Task: estimate the r2SCAN+SOC result for the (100) surface of IrB [P4/nmm] (8.5 Å film) (remark: doubtful).
Answer: electronic DOS in a window of about ±0.2 eV centered on the Fermi energy 0.469 states/eV per atom

Task: estimate the DFT-r2SCAN result for a (101)-oriented surface of diiron silicide (Fe$_{2}$Si) [P4/mmm, tetragonal] (10.5 Å film).
Answer: electronic DOS in a window of about ±0.2 eV centered on the Fermi energy 0.625 states/eV per atom, spin polarization ratio near the Fermi energy -25.80 % and maximum local spin moment 2.900 μB